Calculated properties

Calculations on a substitutional iridium impurity at the aluminum site (Ir_{Al}) in aluminium nitride (charge +1, spin 1/2, about C1 symmetry, nucleus: Ir with 4 N at 1.97 to 2.06 Å, part of the defect and with the most spin) with DFT-HSE06 yield a net spin on the atom (in its Voronoi cell) of 0.571 electrons, a net s spin on the atom (in its PAW sphere) of 0.026 electrons, a net p spin on the atom (in its PAW sphere) of 0.018 electrons and a net d spin on the atom (in its PAW sphere) of 0.485 electrons.
Calculations on the oxygen–carbon complex (O_{N}–C_{N}) in boron nitride (F-43m, cubic) (charge +1, spin 1/2, about C1 symmetry, nucleus: B with 1 C at 1.53 Å, 2 N at 1.53 to 1.54 Å and 1 O at 1.67 Å, 1.53 Å from the atom with the most spin) with DFT-HSE06 (remark: in a test radical the isotropic part was over 25% off the all-electron value) yield an isotropic ¹¹B hyperfine coupling a of -15.5 MHz and an axial ¹¹B hyperfine coupling b (A∥ = a + 2b) of 1.89 MHz.
Calculations on W at the coincidence interface of Cu(111) with two sheets of graphene (one solute atom per 0.66 nm², matched at 12:13 surface cells, rotated by 16.1°, graphene strained by -1.5% and -1.5%) with RPBE+D4 (remark: not checked against measurements; an idealized interface, with no sites tried inside the graphene) yield a segregation energy from a substitutional site in bulk Cu (negative if bound) (most stable site) of -0.01 eV.
With LAK on r2SCAN geometries, we obtain for an O atom (bonded to 1 In and 2 Ga at 1.86 to 2.20 Å) in amorphous In-Ga oxide (In:Ga = 1:1) (defect-free, quenched sample 8) (remark: such values missed their lab check; a learned potential made the glass) a quadrupole coupling C_Q of ¹⁷O of 4.17 MHz.